r²SCAN gives hexagonal GST124 (space group R-3m) an electronic dielectric constant of 43.00.

r²SCAN predicts that CsSeCN (cesium selenocyanate) (space group Pnma) has an electronic dielectric constant of 2.96.

r²SCAN gives sodium indium aluminum telluride (NaInAl2Te4) (space group I422) an electronic dielectric constant of 9.27.

r²SCAN predicts that YTiNbO6 (space group P21/c) has an electronic dielectric constant of 5.34, a frequency of the lowest-lying optical mode of 75 cm⁻¹ and a highest Γ-point phonon frequency including LO–TO splitting of 864 cm⁻¹.